When TcTaLaO₆ (space group F4̄3m, cubic) is calculated with DFT (r2SCAN), the mass density is 7.03 g/cm^3, the formation energy with respect to competing phases is 118 meV per atom and the E_coh per atom is 6.70 eV atom⁻¹.

We ran r2SCAN+rVV10 on Al₄InAs₅ (space group I4̄m2, tetragonal) and found that its mass density is 4.18 g/cm^3, its formation energy with respect to competing phases is 9 meV per atom and its E_coh per atom is 3.84 eV atom⁻¹.

When Ni3Ga2Sb4 (space group P21/m) is calculated with r2SCAN+rVV10, the mass density is 7.99 g/cm^3, the formation energy with respect to competing phases is 53 meV per atom, the E_coh per atom is 3.78 eV atom⁻¹ and the Fermi-level density of states is 0.35 per eV per atom.

When CuThSbSe (space group P2₁/c, monoclinic) is calculated with DFT (r2SCAN), the mass density is 8.77 g/cm^3, the formation energy with respect to competing phases is 66 meV per atom, the E_coh per atom is 4.78 eV atom⁻¹ and the Fermi-level density of states is 0.02 per eV per atom.

When ScRu3Ge (space group Pnma) is calculated with DFT (r2SCAN), the mass density is 9.25 g/cm^3, the formation energy with respect to competing phases is 54 meV per atom, the E_coh per atom is 5.81 eV atom⁻¹ and the Fermi-level density of states is 0.63 per eV per atom.

When Mo₂YN₅ (space group Cmcm, orthorhombic) is calculated with DFT (r2SCAN), the mass density is 4.66 g/cm^3, the formation energy with respect to competing phases is 162 meV per atom, the E_coh per atom is 5.62 eV atom⁻¹ and the Fermi-level density of states is 0.01 per eV per atom.

When CaBi2SiO6 (space group Cc) is calculated with DFT (r2SCAN), the mass density is 6.70 g/cm^3, the formation energy with respect to competing phases is 24 meV per atom and the E_coh per atom is 5.10 eV atom⁻¹.

When Cu₃SF (space group P1̄, triclinic) is calculated with r2SCAN+rVV10, the mass density is 5.47 g/cm^3, the formation energy with respect to competing phases is 126 meV per atom and the E_coh per atom is 3.84 eV atom⁻¹.

We ran r2SCAN+U on La2NiO3(O2) (space group Cc) and found that its mass density is 6.71 g/cm^3 and its formation energy with respect to competing phases is 110 meV per atom.

When WScGe₂ (space group Pnma, orthorhombic) is calculated with DFT (r2SCAN), the mass density is 8.97 g/cm^3, the formation energy with respect to competing phases is 47 meV per atom, the E_coh per atom is 5.34 eV atom⁻¹ and the Fermi-level density of states is 0.34 per eV per atom.

We ran r2SCAN+rVV10 on NbP (space group P6̄m2, hexagonal) (spin-paired calculation) and found that its mass density is 6.46 g/cm^3, its E_coh per atom is 6.27 eV atom⁻¹ and its Fermi-level density of states is 0.185 per eV per atom. In the lab, NbP (tetragonal, I41md) shows a density of 6.54 g/cm³ (theoretical density).

When AlF (space group P3) is calculated with DFT (r2SCAN), the mass density is 2.86 g/cm^3, the formation energy with respect to competing phases is 71 meV per atom, the E_coh per atom is 4.74 eV atom⁻¹ and the Fermi-level density of states is 0.13 per eV per atom.

We ran r2SCAN+rVV10 on Sn₃SiO₅ (space group P6̄, hexagonal) and found that its mass density is 5.15 g/cm^3, its formation energy with respect to competing phases is 158 meV per atom and its E_coh per atom is 5.11 eV atom⁻¹.

When Ru₃MnGe₆ (space group P4̄c2, tetragonal) (spin-paired calculation) is calculated with DFT (r2SCAN), the mass density is 8.82 g/cm^3, the E_coh per atom is 4.70 eV atom⁻¹ and the Fermi-level density of states is 0.779 per eV per atom.

We ran r2SCAN+U on W₂La₂O₇ (space group I4₁/a, tetragonal) and found that its mass density is 8.34 g/cm^3 and its formation energy with respect to competing phases is 69 meV per atom.

We ran r2SCAN+U on Hf₂NiO₅ (space group Pc, monoclinic) and found that its mass density is 8.85 g/cm^3 and its formation energy with respect to competing phases is 50 meV per atom.

When Fe₂Ni₂BaN₄ (space group P4/nbm, tetragonal) is calculated with DFT (r2SCAN), the mass density is 5.38 g/cm^3, the formation energy with respect to competing phases is 198 meV per atom, the E_coh per atom is 4.58 eV atom⁻¹ and the Fermi-level density of states is 0.26 per eV per atom.

When Co₁₄LaB₂ (space group I4/mmm, tetragonal) is calculated with DFT (r2SCAN), the mass density is 8.38 g/cm^3, the formation energy with respect to competing phases is 70 meV per atom, the E_coh per atom is 4.91 eV atom⁻¹ and the Fermi-level density of states is 0.63 per eV per atom.

We ran r2SCAN+rVV10 on ZnGa2As2 (space group P-3m1) and found that its mass density is 5.52 g/cm^3, its formation energy with respect to competing phases is 40 meV per atom, its E_coh per atom is 3.09 eV atom⁻¹ and its Fermi-level density of states is 0.10 per eV per atom.

When Sn₂HfO₆ (space group P2₁/c, monoclinic) is calculated with r2SCAN+rVV10, the mass density is 7.83 g/cm^3, the formation energy with respect to competing phases is 18 meV per atom and the E_coh per atom is 5.99 eV atom⁻¹.

When VNbO₅ (space group Cm, monoclinic) is calculated with DFT (r2SCAN), the mass density is 4.35 g/cm^3, the formation energy with respect to competing phases is 92 meV per atom and the E_coh per atom is 6.24 eV atom⁻¹.

When PtZnS₂ (space group P2/m, monoclinic) is calculated with r2SCAN+rVV10, the mass density is 7.08 g/cm^3, the formation energy with respect to competing phases is 49 meV per atom and the E_coh per atom is 4.19 eV atom⁻¹.

We ran r2SCAN+U on TiY₃O₆ (space group C2/m, monoclinic) and found that its mass density is 5.28 g/cm^3 and its formation energy with respect to competing phases is 37 meV per atom.

When Hf6AlP2 (space group P4/ncc) is calculated with r2SCAN+rVV10, the mass density is 11.73 g/cm^3, the formation energy with respect to competing phases is -26 meV per atom, the E_coh per atom is 6.56 eV atom⁻¹ and the Fermi-level density of states is 0.23 per eV per atom.

When Cu₇P (space group Fm3̄m, cubic) (spin-paired calculation) is calculated with r2SCAN+rVV10, the mass density is 8.63 g/cm^3, the E_coh per atom is 4.04 eV atom⁻¹ and the Fermi-level density of states is 0.27 per eV per atom.

When TaZrN₃ (space group Pnma, orthorhombic) is calculated with DFT (r2SCAN), the mass density is 9.83 g/cm^3, the E_coh per atom is 7.05 eV atom⁻¹ and the Fermi-level density of states is 0.08 per eV per atom.

When Yb2MoN4 (space group Pnma) is calculated with DFT (r2SCAN), the mass density is 8.95 g/cm^3, the formation energy with respect to competing phases is 14 meV per atom and the E_coh per atom is 5.23 eV atom⁻¹.

When W₂PoO₈ (space group Fd3̄m, cubic) is calculated with DFT (r2SCAN), the mass density is 3.66 g/cm^3, the formation energy with respect to competing phases is 150 meV per atom and the E_coh per atom is 5.54 eV atom⁻¹.

We ran DFT (r2SCAN) on In₅CuSr (space group I4mm, tetragonal) and found that its mass density is 6.72 g/cm^3, its formation energy with respect to competing phases is 14 meV per atom, its E_coh per atom is 2.82 eV atom⁻¹ and its Fermi-level density of states is 0.26 per eV per atom.

When Zn₃Ti₂Si (space group P4mm, tetragonal) is calculated with DFT (r2SCAN), the mass density is 5.94 g/cm^3, the formation energy with respect to competing phases is 142 meV per atom, the E_coh per atom is 3.37 eV atom⁻¹ and the Fermi-level density of states is 0.47 per eV per atom.

When Sn₂InCo (space group Aea2, orthorhombic) is calculated with DFT (r2SCAN), the mass density is 8.11 g/cm^3, the E_coh per atom is 3.35 eV atom⁻¹ and the Fermi-level density of states is 0.454 per eV per atom.

We ran DFT (r2SCAN) on AlGa₃O₃ (space group P2₁/c, monoclinic) and found that its mass density is 4.98 g/cm^3, its formation energy with respect to competing phases is 73 meV per atom, its E_coh per atom is 4.81 eV atom⁻¹ and its Fermi-level density of states is 0.08 per eV per atom.